DFT results

Compound & Symmetry & System & Theory & Remark & Result \\
\hline
Zn₂CsBO₃Cl₂ & R32 & neutral B self-interstitial (Bᵢ), 36-atom cell & HISS & - & computed gap between the highest occupied and lowest unoccupied levels 2.623 eV; net spin magnetic moment per cell 1 μB; largest on-site spin moment 0.114 μB \\
HgCdSeTe & P2 & Al incorporated on the Hg sublattice (AlHg) (next to 2 Se and 2 Te), 1 in 6 & HSE06 & - & computed gap between the highest occupied and lowest unoccupied levels 0.000 eV \\
In₇P₃As₄ & R3m & neutral In monovacancy (VIn) (site 2 of 7), 42-atom cell & HSE06 & doubtful: a hybrid seldom loses a moment, so this one has probably kept a false state from its start & computed gap between the highest occupied and lowest unoccupied levels 0.000 eV; net spin magnetic moment per cell 0.000 μB; largest on-site spin moment 0.459 μB \\
Ge2Si3 & Cm & neutral Ge vacancy (site 3 of 4), 30-atom cell & SCAN & - & computed gap between the highest occupied and lowest unoccupied levels 0.000 eV \\
ScInAl6N8 & P3m1 & neutral N vacancy (site 1 of 8), 64-atom cell & r2SCAN0 & - & computed gap between the highest occupied and lowest unoccupied levels 0.000 eV; largest on-site spin moment 0.041 μB \\
reidite (ZrSiO4) & I41/a & Ru substituting for Zr, 1 in 4 & GW (G0W0@HSE06) & - & computed gap between the highest occupied and lowest unoccupied levels 2.512 eV \\
In₄Se₃S & P6₃mc & As incorporated on the S sublattice (AsS), 1 in 6 & LDA & - & computed gap between the highest occupied and lowest unoccupied levels 0.000 eV \\
In6AlSb7 & Imm2 & neutral In vacancy (site 3 of 3), 28-atom cell & HSE06 & - & computed gap between the highest occupied and lowest unoccupied levels 0.000 eV \\
Al₃InB₂As₆ & P1 & - & PBEsol & - & computed gap between the highest occupied and lowest unoccupied levels 0.000 eV \\
Fr₂GeAs₂ & C2/c & neutral As monovacancy (VAs), 30-atom cell & HSE06 & - & computed gap between the highest occupied and lowest unoccupied levels 0.588 eV; net spin magnetic moment per cell 1 μB; largest on-site spin moment 0.162 μB \\
FeGe₃ & P1̄ & - & WC & - & computed gap between the highest occupied and lowest unoccupied levels 0.000 eV \\
stannite ZnCu₂SiTe₄ & - & In incorporated on the Si sublattice (InSi), 1 in 4 & BEEF-vdW & - & computed gap between the highest occupied and lowest unoccupied levels 0.000 eV \\
Sn₃Si₅ & Pm & Al incorporated on the Sn sublattice (AlSn) (site 1 of 3), 1 in 12 & PBEsol & - & computed gap between the highest occupied and lowest unoccupied levels 0.000 eV \\
cubic antiperovskite SnBa₃O & - & S incorporated on the O sublattice (SO), 1 in 8 & PBEsol & - & computed gap between the highest occupied and lowest unoccupied levels 0.000 eV \\
CdCu₂GeTe₄ & I4̄2m & Ti incorporated on the Cu sublattice (TiCu), 1 in 8 & r2SCAN & doubtful: the moment doesn't fit the electron count, so bands are partly filled on this k-mesh & computed gap between the highest occupied and lowest unoccupied levels 0.000 eV \\
α-PbO2 & Pbcn & - & rVV10 & - & computed gap between the highest occupied and lowest unoccupied levels 0.000 eV \\
Sc₃YC₂S₂ & P3m1 & As incorporated on the S sublattice (AsS) (next to 3 Sc and 3 Y), 12.5% As & HSE06 & - & computed gap between the highest occupied and lowest unoccupied levels 0.000 eV \\
CaPdF4 & I4/mcm & - & r2SCAN0 & - & computed gap between the highest occupied and lowest unoccupied levels 4.558 eV \\
CdSnAsSb & Cc & - & r2SCAN+D3(BJ)-ATM & - & computed gap between the highest occupied and lowest unoccupied levels 0.000 eV \\
CoBaNaH₆ & F4̄3m & Y incorporated on the Ba sublattice (YBa), 1 in 4 & DD-r2SCANH & - & computed gap between the highest occupied and lowest unoccupied levels 0.000 eV \\
InAlGaScN₄ & Pm & Cd incorporated on the Sc sublattice (CdSc), 1 in 4 & HISS & - & computed gap between the highest occupied and lowest unoccupied levels 1.825 eV; net spin magnetic moment per cell 1 μB; largest on-site spin moment 0.579 μB \\
Be₂BO₃F & R3̄c & N incorporated on the O sublattice (NO), 1 in 18 & DSH & - & computed gap between the highest occupied and lowest unoccupied levels 7.442 eV; net spin magnetic moment per cell 1 μB; largest on-site spin moment 0.507 μB \\
Si₅Ge₃Sn₂ & Cm & neutral Si antisite on the Sn site (SiSn) (next to 2 Ge and 2 Si), 30-atom cell & LDA & - & computed gap between the highest occupied and lowest unoccupied levels 0.144 eV \\
clinoenstatite-type MgGeO₃ & - & P incorporated on the O sublattice (PO) (site 2 of 3), 1 in 24 & TASK & - & computed gap between the highest occupied and lowest unoccupied levels 1.206 eV \\